crystal, space group, functional, heat of formation [eV per atom]
Mg2Ge2PSb3, "C2, no. 5", DFT (PBEsol), -0.08